First-principles data

HSE06 gives BaMgPdCd in R3m an elastic modulus C13 of 16.59 GPa, an elastic modulus C33 of 48.02 GPa, an elastic modulus C44 of 9.70 GPa, a Poisson's ratio (Hill) of 0.322, a longitudinal wave speed cL in a polycrystal of 3.073 km s⁻¹ and a vt (polycrystal) of 1.574 km s⁻¹.
PBEsol predicts that CaMg2PAs in P3m1 has an elastic modulus C13 of 28.84 GPa, an elastic modulus C33 of 93.11 GPa, an elastic modulus C44 of 45.32 GPa, a Poisson's ratio (Hill) of 0.211, a longitudinal wave speed cL in a polycrystal of 6.131 km s⁻¹ and a vt (polycrystal) of 3.711 km s⁻¹.
PBEsol gives Zr2TiRh in P4/mmm an elastic modulus C13 of 109.5 GPa, an elastic modulus C33 of 175.5 GPa, an elastic modulus C44 of 55.10 GPa, a Poisson's ratio (Hill) of 0.349, a longitudinal wave speed cL in a polycrystal of 5.086 km s⁻¹ and a vt (polycrystal) of 2.448 km s⁻¹.
PBEsol predicts that CaTi2Cu3 in P4/mmm has an elastic modulus C13 of 76.12 GPa, an elastic modulus C33 of 151.9 GPa, an elastic modulus C44 of 41.70 GPa, a largest atomic spin magnetic moment of 0.429 μB, a Poisson's ratio (Hill) of 0.343 and a longitudinal wave speed cL in a polycrystal of 4.957 km s⁻¹.
GAM gives MgCd2ZnS4 in R3m an elastic modulus C13 of 30.50 GPa, an elastic modulus C33 of 92.23 GPa, an elastic modulus C44 of 18.09 GPa, a Poisson's ratio (Hill) of 0.318, a longitudinal wave speed cL in a polycrystal of 4.564 km s⁻¹ and a vt (polycrystal) of 2.357 km s⁻¹.
PBEsol gives GaAl4P2As3 in I-4m2 an elastic modulus C13 of 57.67 GPa, an elastic modulus C33 of 116.9 GPa, an elastic modulus C44 of 54.88 GPa, a Poisson's ratio (Hill) of 0.266, an empirical Vickers hardness estimate of 6.472 GPa and a longitudinal wave speed cL in a polycrystal of 6.165 km s⁻¹.
PBEsol gives GaAsO4 in I-4 an elastic modulus C13 of 20.59 GPa, an elastic modulus C33 of 38.97 GPa, an elastic modulus C44 of 15.07 GPa, a Poisson's ratio (Hill) of 0.252, a longitudinal wave speed cL in a polycrystal of 3.482 km s⁻¹ and a vt (polycrystal) of 2.004 km s⁻¹.
PBEsol predicts that MoPt2Cu in P4/mmm has an elastic modulus C13 of 198.8 GPa, an elastic modulus C33 of 338.9 GPa, an elastic modulus C44 of 144.6 GPa, a direction-averaged Drude plasma frequency of 6.064 eV, an unscreened plasma energy in the basal plane of 6.275 eV and an intraband plasma frequency ωp (E ∥ c) of 5.618 eV.
PBEsol predicts that Ti3Pd2Zn in P4mm has an elastic modulus C13 of 140.1 GPa, an elastic modulus C33 of 163.4 GPa, an elastic modulus C44 of 83.01 GPa, a largest atomic spin magnetic moment of 0.386 μB, a direction-averaged Drude plasma frequency of 2.988 eV and an unscreened plasma energy in the basal plane of 3.196 eV.
PBEsol predicts that K2ScH5 in P4/mmm has an elastic modulus C13 of 5.13 GPa, an elastic modulus C33 of 62.08 GPa, an elastic modulus C44 of 6.37 GPa, a Poisson's ratio (Hill) of 0.252, a longitudinal wave speed cL in a polycrystal of 4.412 km s⁻¹ and a vt (polycrystal) of 2.541 km s⁻¹.
PBEsol predicts that WCo2Ni in P4/mmm has an elastic modulus C13 of 231.7 GPa, an elastic modulus C33 of 436.0 GPa, an elastic modulus C44 of 187.2 GPa, a Poisson's ratio (Hill) of 0.284, a longitudinal wave speed cL in a polycrystal of 6.118 km s⁻¹ and a vt (polycrystal) of 3.358 km s⁻¹.
LDA predicts that chalcopyrite ZnSiN2 has an elastic modulus C13 of 182.9 GPa, an elastic modulus C33 of 313.0 GPa, an elastic modulus C44 of 180.1 GPa, a Poisson's ratio (Hill) of 0.269, a longitudinal wave speed cL in a polycrystal of 8.800 km s⁻¹ and a vt (polycrystal) of 4.948 km s⁻¹.
PBEsol gives MgZn5O6 in P31m an elastic modulus C13 of 105.4 GPa, an elastic modulus C33 of 204.0 GPa, an elastic modulus C44 of 37.69 GPa, a Poisson's ratio (Hill) of 0.367, a longitudinal wave speed cL in a polycrystal of 6.092 km s⁻¹ and a vt (polycrystal) of 2.792 km s⁻¹.
HSE06 gives BaEu4La in P4/mmm an elastic modulus C13 of 10.58 GPa, an elastic modulus C33 of 16.22 GPa, an elastic modulus C44 of 11.35 GPa, a largest atomic spin magnetic moment of 7.278 μB, a Poisson's ratio (Hill) of 0.263 and a longitudinal wave speed cL in a polycrystal of 2.149 km s⁻¹.
vdW-DF2 gives Mg2AsCl in P4/mmm an elastic modulus C13 of 21.53 GPa, an elastic modulus C33 of 108.0 GPa, an elastic modulus C44 of 33.57 GPa, a Poisson's ratio (Hill) of 0.226, a longitudinal wave speed cL in a polycrystal of 5.103 km s⁻¹ and a vt (polycrystal) of 3.035 km s⁻¹.
PBEsol gives BaMg2AsBi in P3m1 an elastic modulus C13 of 24.32 GPa, an elastic modulus C33 of 73.54 GPa, an elastic modulus C44 of 32.67 GPa, a Poisson's ratio (Hill) of 0.229, a longitudinal wave speed cL in a polycrystal of 3.850 km s⁻¹ and a vt (polycrystal) of 2.283 km s⁻¹.